- MnBeF4 (space group I4_1/amd): r²SCAN+U highest zone-centre vibrational wavenumber excluding the longitudinal-optical (LO) shift 846 cm^-1